Calculated properties

Task: estimate the WC result for SrSnPb2 (space group P4/mmm) (remark: doubtful: the cell and its end members may not have kept one structure).
Answer: SrPb3–SrSn3 mixing energy (Pm-3m endmembers as reference) 3.579 meV/atom